DFT results

bare amorphous InGaZnO4, reaction AlMe2* → AlMe* + Me* (further dissociation; following AlMe3 → AlMe2* + Me*; the grafted Al is bonded to two O of the surface), cell cross-section 1.16 nm² parallel to the surface; rev-vdW-DF2//r²SCAN+rVV10 (remark: not checked against measurements; one patch of a glass that a learned potential made); ΔE‡ 0.31 eV; energy barrier of the reverse step 0.92 eV
amorphous HfO₂ surface bearing 6.7 OH groups per nm², reaction O-H* + HfCp(NMe2)3 → O-Hf(C5H5)(NMe2)2* + HNMe2 (HfCp(NMe2)3 = (cyclopentadienyl)tris(dimethylamido)hafnium) at a full inhibitor layer of pivalic acid (bound by tBuCOOH + OH* → C5H9O2* + H2O; 3.3 per nm²), less one molecule per cell,, surface cell area 1.19 nm², p = 10 Pa; transition-state theory on optB88-vdW//r²SCAN+rVV10 (remark: not checked against measurements; one patch of a glass that a learned potential made; with estimated vibrations); base-10 logarithm of the unimolecular rate constant from the adsorbed state in s⁻¹ at 250 °C -15.0
alpha-quartz silica, Oᵢ, net magnetization 1 μB (q = +1), 0 μB (q = 0), metastable geometry for q = +1; DD-r²SCAN (remark: such values missed their lab check); PL FWHM (0 K, electron capture, initial charge +1) 0.79 eV
H⁺ fragment ion production via e⁻ + GeH(SiH₃) → Ge(SiH₃) + H⁺ + 2e⁻ in the gas phase; B2GP-PLYP-D3(BJ)//ωB97X-D3(BJ) (remark: not checked against measurements); reaction threshold energy from thermochemistry at 0 K 16.39 eV
CH₃N(C)CH₂CN(CH₂)CH₃(a) → CH₃N(C)CH₂CN(CH)CH₃(a) + H(a) on the Ni(111) facet; rev-vdW-DF2 (remark: this method missed its lab check); activation energy from the adsorbed reactant 0.56 eV
niobium solute at the Σ5 (210)[001] coincidence-site-lattice symmetric tilt boundary in bcc molybdenum, one solute per 0.89 nm² of boundary area; DFT (PBEsol) (remark: the same calculation in r2SCAN missed its lab check); solute segregation energy to the lowest-energy site from a substitutional site in bulk Mo (negative if bound) -0.20 eV
fluorosilicate glass (SiOF) with 7% F (modelled as Si36F8O68), reaction Si-F + HF → Si-F + HF of one molecule with one Si-F bond, at one 1.58 Å bond picked for a low transition state, with the attacked Si bonded to F at 1.58, O at 1.60, O at 1.61 and O at 1.61 Å, and the leaving F to Si at 1.58 Å, the 1st of 2 such; r²SCAN+rVV10 (remark: barely checked against measurements; the glass is a bond-switching model; probably about 0.2 eV too low, to judge by coupled cluster on molecules); ETS (vs. free gas + empty glass) 0.95 eV; activation barrier ΔE‡ referenced to the molecule's most stable precursor state at the bond 1.43 eV
iPrOH adsorbed on bare Ru(0001), adsorbed without dissociation, 0.99/nm²; rev-vdW-DF2; shortest bond length between an O atom of the adsorbate and an Ru atom of the surface 2.25 Å
hydroxylated (1̄11) surface of monoclinic ZrO₂ with 4.5 bridging OH groups per nm², Si atom (in Cl2HSi; bonded to H and 2 Cl, and to 2 O of the surface) of reacted SiHCl3 (split into Cl2HSi (on O and Zr) and Cl (on Zr)), 0.75 nm⁻² coverage; r²SCAN on r²SCAN+rVV10 geometries (remark: other products may be lower); ground-state QTAIM charge of Si 2.94 e; Bader charge on Si in the core-hole state, including the charge of the hole 2.43 e; adsorbate's uptake of Bader electrons in response to core ionisation (overstates the charge transfer) 0.42
gas-phase reaction [BH2(NH2)]2 → 2 BH2(NH2); a collision-limit estimate on ωB97M(2)//PBE0-D3(BJ) (remark: not checked against measurements); log10(k∞,max/s⁻¹) at 200 °C 12.0
zinc-blende gallium phosphide, V_P–Hᵢ pair, energetically preferred configuration in each charge state; HSE06 hybrid DFT (remark: not checked against measurements); relaxation volume ΔV_rel of the +2 charge state, Fermi energy at the valence band edge 10.9 Å3; defect relaxation volume in charge state +2 at EF = E_CBM 4.6 Å3; dE_f/dε_∥ ((001) biaxial strain, tension positive, charge state +2, EF = E_VBM) -68 meV/%; strain derivative of the defect formation energy for uniaxial stress along [110] (tensile strain positive), charge state +2, EF at the VBM, minimum over defect orientations -39 meV/%; maximum strain derivative of the defect formation energy over orientations, uniaxial tension along [110], charge state +2, Fermi level at the VBM -27 meV/%
layered hexagonal (held flat) Ga0.75Sc0.25N with O on 12.5% of the anion sites and compensating vacancies on 4.17% of the cation sites, stress-free, one quasi-random Ga34Sc12N42O6 cell; DFT-LDA (remark: not checked against measurements); a-axis lattice constant 3.402 Å; c-axis length 4.469 Å